First-principles data

crystal	space group	system	method	remark	result
nonpolar orthorhombic Pbcn polymorph of HfO2 in which Gd occupies 12.5% and Ti occupies 6.25% of the metal sites while vacancies on 3.12% of the O sites maintain electroneutrality	-	stress-free, one quasi-random Hf26Gd4Ti2O62 cell	HSE06 on r2SCAN+rVV10 geometries	not checked against measurements; the polar phase is strongly distorted	relative energy with respect to the ferroelectric Pca2_1 phase 52.0 meV per formula unit
amorphous InGaZnO4 (cooled at 270 K/ps)	-	O atom (bonded to 1 In, 1 Ga and 1 Zn; 2.79 Å from the defect) at an O vacancy holding one H (charge -1; as H on metal; the missing O was bonded to 2 In and 1 Ga; nearest metals Zn at 1.5 Å, In at 1.9 Å, Zn at 2.1 Å, Zn at 2.6 Å and Ga at 3.0 Å)	r²SCAN	such values missed their lab check; a learned potential made the glass; metals trap two of the electrons, and in HSE06 such forms are almost never as stable as charge +1; includes a lasting rearrangement of the glass	¹⁷O quadrupole coupling constant (C_Q) 6.15 MHz; electric-field-gradient (EFG) asymmetry η 0.36
P42/nmc tetragonal Hf0.5Zr0.5O2 containing 6.25% silicon on the metal sites	-	clamped to the polar phase's (001) plane at 0% biaxial strain, in its own lowest orientation, one quasi-random Hf15Zr15Si2O64 cell	r2SCAN+rVV10	not checked against measurements; the tetragonal cell is distorted, and is tetragonal only on average	shortest axis of the pseudocubic unit cell 5.023 Å; middle pseudocubic lattice parameter 5.043 Å; largest pseudocubic lattice parameter 5.294 Å
OH-terminated α-cristobalite SiO2(101) (single silanols, 4.9 OH/nm²)	-	RuO4 adsorbed, 1.63 nm² cell	transition-state theory on HSE06-D3(BJ)//r2SCAN+rVV10	not checked against measurements	kB T² d ln k_des/dT for molecular desorption at 250 °C 0.36 eV; log10 of the molecular desorption rate constant in s⁻¹ at 150 °C 10.9; log10 of the molecular desorption rate constant in s⁻¹ at 250 °C 11.7; log10 of the molecular desorption rate constant in s⁻¹ at 350 °C 12.2; log10 of the molecular desorption rate constant in s⁻¹ at 450 °C 12.6
amorphous Na2Si2O5	-	reaction Na-O + H2O → Na-OH + H-O of one molecule with one Na-O bond, at one 2.2 Å bond picked as typical, with the attacked Na bonded to 6 O, and the leaving O to 1 Si and 3 Na at angles of 93°, 103° and 124° to the bond	transition-state theory on r2SCAN+rVV10	not checked against measurements; a learned potential made the glass; other bonds change too; may be several orders of magnitude too high; the search is unsure in glasses with a metal; the attacked bond doesn't fully break; no tunnelling or back reaction	reaction rate per bond at 25 °C in equilibrium with a gas reservoir at 1 bar (log10 of the value in s⁻¹) -6.8
isolated Br⁰–Pt⁰ atom pair	-	lowest electronic state found, relative to the separate atoms	scalar-relativistic r2SCAN	not checked against measurements	interaction potential at an internuclear distance of 0.8 Å 579.5 eV; interaction potential at an internuclear distance of 0.9 Å 355.6 eV; interaction potential at an internuclear distance of 1 Å 219.8 eV
wurtzite aluminium nitride	-	C in an interstitial position, charge +2, no free-carrier scattering, 1e20 defects/cm³	HSE06 (partly with r2SCAN force constants) + T-matrix and Boltzmann transport	the same calculation in r2SCAN missed its lab check on dopants that give free carriers; the defect's scattering is probably a little low; from a small supercell, whose images affect the defect strongly; rough, as a distortion around the defect is nearly unstable	average phonon-defect scattering rate at 2 THz due to force-constant changes only 6.3 ns⁻¹; average phonon-defect scattering rate at 3 THz due to force-constant changes only 130 ns⁻¹; average phonon-defect scattering rate at 4 THz due to force-constant changes only 120 ns⁻¹; average phonon-defect scattering rate at 6 THz due to force-constant changes only 150 ns⁻¹; average phonon-defect scattering rate at 8 THz due to force-constant changes only 150 ns⁻¹; average phonon-defect scattering rate at 12 THz due to force-constant changes only 130 ns⁻¹
gaseous MoMeCl3	-	name: trichloro(methyl)molybdenum	ωB97M-V//ωB97X-D3(BJ)	-	Mo 4d weight in the excess-electron MO of the relaxed anion 69 %; Cl 3p weight in the excess-electron MO of the relaxed anion 26 %; excess-electron orbital RMS radius (optimised anion) 1.7 Å
non-crystalline In–Ga–Zn oxide with [In]:[Ga]:[Zn] = 10:1:1	-	O atom (bonded to 4 In; 3.93 Å from the defect) at an O vacancy holding one H (charge -1; as H on metal; the missing O was bonded to 4 In; nearest metals In at 1.7 Å, In at 1.9 Å, In at 2.2 Å, In at 3.1 Å and In at 3.7 Å)	r²SCAN	not checked against measurements; a learned potential made the glass; it may ionize in a larger cell; metals trap two of the electrons, and in HSE06 such forms are almost never as stable as charge +1; without the cell's charged background, about 0.2 eV higher per unit of positive charge; with the core hole its sign may differ	initial-state chemical shift of the O 1s binding energy from its mean in the defect-free film 0.64 eV; initial-state chemical shift of the O 1s XPS binding energy from the same atom's defect-free value 0.17 eV
Rh(acac)(CO)2* dissociation on Rh(111) (forming Rh(CO)2* + acac*)	-	acac: acetylacetonate	harmonic transition-state theory on rev-vdW-DF2	this method missed its lab check on barriers; the barrier may be too low, as DFT didn't follow the whole path; DFT didn't follow the whole path	log10 k_fwd (s⁻¹) at 200 °C 3.4; log10 k_fwd (s⁻¹) at 300 °C 5.1; log10 k_fwd (s⁻¹) at 400 °C 6.4; log10(k_rev/s⁻¹) at 300 °C, per site at unit coverages 7.4; common logarithm of the reaction probability per molecule striking the surface from the gas at 300 °C 0.0
tantalum monocarbide (TaC)	Fm-3m	Ti diffusing by the vacancy mechanism, on Ta's site, paired with a vacancy of Ta	PBEsol on r2SCAN geometries	not checked against measurements	impurity–vacancy binding energy (positive if attractive) -0.09 eV
gas-phase dissociative ionization e⁻ + HCOOMe → CH3OCO + H⁺ + 2 e⁻	-	parent molecule: methyl formate	r2SCAN-D4//ωB97X-D3(BJ)	-	thermochemical onset at 0 K 17.64 eV
the reaction CH3CH2CH3* → CH3CH2CH2* + H* on Si-terminated NiSi2(111)	-	-	harmonic transition-state theory on RPBE//rev-vdW-DF2	the reactant is unbound in this method, so this means little	log10 k_fwd (s⁻¹) at 200 °C -5.2; log10 k_fwd (s⁻¹) at 300 °C -2.2; log10 k_fwd (s⁻¹) at 400 °C -0.1
antipolar orthorhombic (Pbca) Hf0.5Zr0.5O2 with Sc on 6.25% of the cation sites and compensating vacancies on 1.56% of the O sites	-	clamped to the polar phase's (111) plane at +2% biaxial strain, in its own lowest orientation, one quasi-random Hf15Zr15Sc2O63 cell	r²SCAN	not checked against measurements	shortest axis of the pseudocubic unit cell 5.075 Å; middle pseudocubic lattice parameter 5.136 Å; largest pseudocubic lattice parameter 5.281 Å
bare TiN(100)	-	bis(ethylcyclopentadienyl)ruthenium adsorbed on a full inhibitor layer of trimethoxy(phenyl)silane (bound by SiPh(OMe)3 → SiC8H11O2* + CH3O*; 1.1 per nm²), less one molecule per cell,, 1.78 nm² cell, gas at 10 Pa	transition-state theory on rev-vdW-DF2//r2SCAN+rVV10	not checked against measurements; with estimated vibrations	log10(θ) at adsorption-desorption equilibrium for the intact molecule, 250 °C, reactions ignored -4.8
β-Si3N4(0001) with 6.0 NH2 and 6.0 NH per nm²	-	reaction N-AlMe2* + NH3 + NH3 → N-AlMe(NH2)* + CH4 + NH3 (co-reactant's ligand exchange; following N-H* + AlMe3 → N-AlMe2* + CH4; the grafted Al is bonded to one N and two NH2 of the surface), 1.50 nm² cell	r2SCAN+rVV10	not checked against measurements	coadsorption energy Eco-ads of both molecules before they react, negative if bound -0.76 eV; reaction energy from separated reactants to separated products, best site found -1.29 eV
Si dangling bond (backed by three O) with added H near the interface of nitrided SiO2 on Si(001)	-	5.9 Å into the amorphous SiO2 from interface 1	HISS	one site in one model; a lower structure may be missing; the same calculation in HSE06 missed its lab check	E_bind of H (isolated-atom reference, positive = stable against loss of the atom), same charge 0 with and without the atom 4.19 eV; energy required to remove H as a free atom with EF at the top of the Si valence band 3.81 eV; H binding energy with respect to the isolated atom, Fermi energy at the centre of the Si band gap (positive if binding is favourable) 4.19 eV; binding energy referenced to a single H atom in vacuum (n-type limit with EF at the Si CBM, positive for exothermic binding) 4.19 eV
Cl loss from Al(CH3)2Cl* to give Al(CH3)2* and Cl* on the Al-terminated (001) facet of θ-CuAl2 already covered by 10.9 N adatoms per nm²	-	1.46 nm² cell	optB88-vdW//rev-vdW-DF2	the same calculation in rev-vdW-DF2 missed its lab check on clean surfaces' barriers; the surface itself rearranges; may include a further rebuilding of the surface; it binds differently on the clean surface	coverage-induced shift of the transition-state energy from its clean-surface value, both relative to the gas phase -0.48 eV
Σ7 (111) twist grain boundary in rock-salt MgO	-	-	r²SCAN	from thin grains and few k-points, so it can be tenths of an eV off; the two grains' band edges are offset, which narrows the gap	highest occupied state energy referenced to the bulk valence-band maximum 0.02 eV; lowest empty level relative to the bulk CBM -0.06 eV
gaseous Sn(OtBu)	-	name: (tert-butoxo)tin	ωB97M-V without VV10//ωB97X-D3(BJ)	not checked against measurements	static electronic polarizability (αxx + αyy + αzz)/3 15.5 Å^3
atomic H adsorbed on bare Si0.5Ge0.5(100), with buckled dimers (p(2×2))	-	coverage 0.82 per nm²	r2SCAN+rVV10	one random arrangement of the alloy	sum of the net atomic Bader charges over the adsorbate -0.67 e; VL shift upon adsorption -0.03 eV; absolute Hirshfeld spin moment of the adsorbate 0.00 μB
non-crystalline In–Ga–Zn oxide with [In]:[Ga]:[Zn] = 3:1:2	-	O atom (neighbours Zn at 2.02 Å (which has 4 O), Ga at 2.10 Å (5 O), In at 2.22 Å (6 O), In at 2.24 Å (6 O)), defect-free, quenched sample 2, 1 eV broadening, energy scale calibrated to ZnO's measured peak	r2SCAN with half a core hole	not checked against measurements; a learned potential made the glass	oxygen K-edge photoabsorption cross section at peak 1 of 3 1.00 Mb; O K-edge absorption cross section at the 2nd of 3 peaks 1.04 Mb; O K-edge absorption cross section at the 3rd of 3 peaks 0.91 Mb
Si (Fd-3m) with Ga on 1.85% of the Si sites (9.2×10²⁰ cm⁻³)	-	periodic array of neutral dopants, at the undoped r2SCAN lattice, no spin-orbit coupling	HSE06 on r2SCAN geometries	not checked against measurements	distance of the Fermi level below the top of the valence band when as many holes are added to the undoped host's rigid bands 0.283 eV; DOS at the Fermi level in the rigid-band approximation (undoped host, same hole density) 5.1e+21 per eV per cm³
gaseous Ti(OMe)3	-	name: trimethoxotitanium	binary-encounter-Bethe (BEB) theory on Hartree-Fock orbitals with an ωB97M-V threshold	not checked against measurements; Hartree-Fock's electronic state may differ from DFT's	total ionisation cross section σ_ion for 50 eV electrons 14.6 Å²; total ionisation cross section σ_ion for 70 eV electrons 16.1 Å²; total ionisation cross section σ_ion for 100 eV electrons 16.2 Å²; total ionisation cross section σ_ion for 200 eV electrons 13.5 Å²; total ionisation cross section σ_ion for 500 eV electrons 8.28 Å²; total ionisation cross section σ_ion for 1000 eV electrons 5.11 Å²